First-principles data

Ga2In3PSb4 in R3m, Bi_Sb (site 2 of 4), 1 in 16 / PBEsol / substitutional energy 0.32 eV
Zn3BeS4 in P-43m / LDA / Hill shear modulus 43.29 GPa / Hill-averaged Young's modulus 112.1 GPa / elastic modulus C11 127.8 GPa / elastic modulus C12 72.49 GPa / elastic modulus C44 58.48 GPa / highest zone-center phonon frequency of the computed cell 524.0 cm^-1
HfMgAs2 (11-20) in R-3m, 5.7 Å film / PBEsol / mean density of states in a window of roughly ±0.2 eV centred on EF 0.518 states/eV per atom
SnTi2Pb3O9 in Pmm2, Pb_Ti (q = 0), 30-atom cell, from the pure elements / HSE06 (remark: doubtful: it includes the strain energy of another functional's geometry) / E_form 8.22 eV